Simulation summary

| Compound | Case | Theory | Remark | Initial-state ΔBE(O 1s) vs. the O mean in the defect-free film [eV] | Initial-state ΔBE(O 1s) vs. the same atom without the defect [eV] |
|---|---|---|---|---|---|
| underdense amorphous InGaZnO₄ of density 5.53 g/cm³ | O atom (bonded to 1 In and 2 Zn; to 2 In and 2 Zn without the defect; 2.94 Å from the defect) at an O vacancy holding one H (charge -1; as H on metal; the missing O was bonded to 1 In, 1 Ga and 2 Zn; nearest metals Zn at 1.9 Å, Ga at 1.9 Å, In at 2.3 Å, Zn at 2.4 Å and Ga at 3.5 Å) | r²SCAN | not checked against measurements; a learned potential made the glass; it may ionize in a larger cell; metals trap two of the electrons, and in HSE06 such forms are almost never as stable as charge +1; without the cell's charged background, about 0.2 eV higher per unit of positive charge; with the core hole its sign may differ | -0.29 | -0.51 |
| a-InGaZnO (In:Ga:Zn = 1:1:2) | O atom (bonded to 1 In and 3 Zn; 3.82 Å from the defect) at interstitial H (charge -1; as H on metal; nearest metals In at 1.8 Å, In at 2.0 Å, In at 2.9 Å, Zn at 3.0 Å and Zn at 3.0 Å) | r²SCAN | not checked against measurements; a learned potential made the glass; usually not the lowest form at this charge; includes a lasting rearrangement of the glass; without the cell's charged background, about 0.2 eV higher per unit of positive charge; with the core hole its sign may differ | 0.01 | 0.03 |
| a-InGaZnO (In:Ga:Zn = 1:3:2) | O atom (bonded to 1 In, 1 Ga and 1 Zn; 3.08 Å from the defect) at an O vacancy (charge 0; the missing O was bonded to 2 In, 1 Ga and 1 Zn; nearest metals In at 1.4 Å, Ga at 1.6 Å, In at 2.5 Å, Zn at 2.6 Å and Ga at 3.7 Å) | r²SCAN | not checked against measurements; a learned potential made the glass; with the core hole its sign may differ | -0.18 | -0.07 |
| amorphous In-Ga-Zn oxide (In:Ga:Zn = 2:1:1) | O atom (bonded to 2 In and 1 Ga; 3.42 Å from the defect) at an O vacancy holding one H (charge +1; as H on metal; the missing O was bonded to 3 In and 1 Zn; nearest metals Zn at 1.9 Å, In at 2.1 Å, In at 2.5 Å, In at 2.6 Å and Zn at 3.5 Å) | r²SCAN | not checked against measurements; a learned potential made the glass; without the cell's charged background, about 0.2 eV higher per unit of positive charge; with the core hole its sign may differ | 0.04 | 0.16 |
| amorphous In-Ga-Zn oxide (In:Ga:Zn = 1:1:4) | O atom (bonded to 4 Zn; 3.38 Å from the defect) at an O vacancy (charge 0; the missing O was bonded to 1 Ga and 2 Zn; nearest metals Ga at 1.5 Å, Zn at 1.7 Å, Zn at 1.7 Å, Zn at 3.4 Å and Zn at 3.4 Å) | r²SCAN | not checked against measurements; a learned potential made the glass; with the core hole its sign may differ | -0.06 | -0.07 |
| a-InGaZnO (In:Ga:Zn = 4:2:3) | O atom (bonded to 3 In and 1 Zn; 2.67 Å from the defect) at an O vacancy holding one H (charge -1; as H on metal; the missing O was bonded to 1 In, 1 Ga and 2 Zn; nearest metals In at 1.4 Å, In at 2.1 Å, In at 2.1 Å, Zn at 3.0 Å and Ga at 3.4 Å) | r²SCAN | not checked against measurements; a learned potential made the glass; metals trap two of the electrons, and in HSE06 such forms are almost never as stable as charge +1; without the cell's charged background, about 0.2 eV higher per unit of positive charge; with the core hole its sign may differ | -0.26 | 0.09 |
| a-InGaZnO (In:Ga:Zn = 2:1:2) | O atom (neighbours Ga at 1.84 Å (which has 4 O), Ga at 1.90 Å (3 O), In at 2.10 Å (5 O); 2.87 Å from the defect) at an O vacancy holding one H (charge -1; as H on metal; the missing O was bonded to 2 Ga and 1 Zn; nearest metals Zn at 1.7 Å, Ga at 1.8 Å, Ga at 2.6 Å, Zn at 2.9 Å and In at 3.2 Å) | r²SCAN | not checked against measurements; a learned potential made the glass; it may ionize in a larger cell; metals trap two of the electrons, and in HSE06 such forms are almost never as stable as charge +1; includes a lasting rearrangement of the glass; without the cell's charged background, about 0.2 eV higher per unit of positive charge; with the core hole its sign may differ | 0.02 | -0.87 |
| indium zinc oxide (amorphous, 1 In per 2 Zn) | O atom (bonded to 2 In and 2 Zn; 3.51 Å from the defect) at an O vacancy (charge 0; the missing O was bonded to 2 In and 2 Zn; nearest metals In at 2.0 Å, Zn at 2.0 Å, Zn at 2.1 Å, In at 2.4 Å and Zn at 3.4 Å) | r²SCAN | not checked against measurements; a learned potential made the glass; it may ionize in a larger cell; with the core hole its sign may differ | -0.16 | 0.14 |
| indium gallium oxide (amorphous, 2 In per 1 Ga) | O atom (bonded to 1 In and 2 Ga; 2.85 Å from the defect) at an O vacancy holding one H (charge +1; as H on metal; the missing O was bonded to 1 In and 2 Ga; nearest metals Ga at 2.1 Å, Ga at 2.5 Å, In at 3.1 Å, Ga at 3.2 Å and Ga at 3.6 Å) | r²SCAN | not checked against measurements; a learned potential made the glass; without the cell's charged background, about 0.2 eV higher per unit of positive charge; with the core hole its sign may differ | 0.01 | 0.11 |
| a-InGaZnO (In:Ga:Zn = 2:2:1) | O atom (of a hydroxyl; neighbours Ga at 2.08 Å (which has 5 O), In at 2.23 Å (6 O), In at 2.33 Å (5 O); H at 0.973 Å; 0.97 Å from the defect) at interstitial H (charge +1; as a hydroxyl; nearest metals Ga at 2.5 Å, In at 2.7 Å, Ga at 2.8 Å, Zn at 2.8 Å and In at 2.9 Å) | r²SCAN | not checked against measurements; a learned potential made the glass; without the cell's charged background, about 0.2 eV higher per unit of positive charge; with the core hole its sign may differ | 0.90 | 1.09 |
| indium gallium oxide (amorphous, 3 In per 1 Ga) | O atom (bonded to 3 In and 1 Ga; 2.98 Å from the defect) at an O vacancy (charge +2; the missing O was bonded to 1 In and 2 Ga; nearest metals Ga at 2.0 Å, Ga at 2.1 Å, In at 2.2 Å, Ga at 3.2 Å and In at 3.2 Å) | r²SCAN | not checked against measurements; a learned potential made the glass; without the cell's charged background, about 0.2 eV higher per unit of positive charge; with the core hole its sign may differ | 0.72 | -0.01 |
| amorphous In-Ga-Zn oxide (In:Ga:Zn = 4:1:1) | O atom (bonded to 3 In and 1 Zn; 3.55 Å from the defect) at an O vacancy (charge +2; the missing O was bonded to 2 In and 2 Ga; nearest metals Ga at 2.2 Å, In at 2.3 Å, In at 2.5 Å, Ga at 2.8 Å and Zn at 3.3 Å) | r²SCAN | not checked against measurements; a learned potential made the glass; includes a lasting rearrangement of the glass; without the cell's charged background, about 0.2 eV higher per unit of positive charge; with the core hole its sign may differ | 0.70 | 0.04 |